DFT results

free-standing (101) slab of polar orthorhombic (Pca21) HfO2 with 8 cation layers, polar axis c, with 3 NH3 taken up on each face per 36 Å² cell by r²SCAN on r²SCAN+rVV10 geometries (remark: not checked against measurements) → parent-crystal ΔE vs. bulk monoclinic (P21/c) 61.7 meV per cation
free-standing (001) slab of polar orthorhombic (Pca21) Hf0.5Zr0.5O2 with 6 cation layers, polar axis c, Hf and Zr in alternate planes, with 2 × (OH⁻ added on the positive face and H⁺ added on the negative face) per 26 Å² cell, faces named by its polarization as cut by r²SCAN on r²SCAN+rVV10 geometries (remark: not checked against measurements) → parent-crystal ΔE vs. bulk monoclinic (P21/c) 55.3 meV per cation
free-standing (011) slab of polar orthorhombic (Pca21) ZrO2 with 8 cation layers, polar axis c, with 3 × (O replaced by 2 F) on each face per 38 Å² cell by r²SCAN on r²SCAN+rVV10 geometries (remark: not checked against measurements) → parent-crystal ΔE vs. bulk monoclinic (P21/c) 50.0 meV per cation, vacuum-level shift on going from the negatively to the positively polarised face -1.73 eV